## F4 K1 Lu1 (R3̄m, #166), (112̄0) surface, 5.8 Å thick film
HSE06@PBE results
electron affinity: 1.7 eV

## WS2, sheet
PBE results
electron affinity: 3.6 eV

## lead fluoride (PbF$_4$) (I4/mmm), sheet, 1-layer slab
LDA results
electron affinity: 8.3 eV

## SiGe (Ama2), (100) surface, 5.9 Å film, hydrogen-capped
PBEsol results
electron affinity: 3.3 eV

## bismuth telluride (Bi$_2$Te$_3$) (R-3m), sheet, 2 layers thick
r²SCAN+D4 results
electron affinity: 4.3 eV
observed: Bi2Te3 (R-3m): electron affinity 5.2 eV

## zirconium tin platinum sulfide (Zr$_2$SnPtS$_8$) (C2/m), sheet, 2 layers thick
optB88-vdW results
electron affinity: 5.6 eV

## ordered In$_{0.5}$Ga$_{0.5}$S$_{0.5}$Se$_{0.5}$, neutral point defect V$_{Se}$ in a sheet, 36-atom simulation cell
PBEsol results
remark: doubtful
electron affinity: 4.7 eV

## beta-Sn3N4 (P63/m), (0001) surface, 3.4 Å film
PBEsol results
electron affinity: 4.9 eV